Simulation summary

compound; symmetry; case; method; remark; cleavage energy [J m-2]
PdTaF6; C2/m, #12; 2D form, N = 2 layers; r2SCAN+D3(BJ); -; 0.31
Ni5AlSe2; I4/mmm, #139; 2D form, N = 3 layers; r2SCAN+D3(BJ); doubtful; 0.54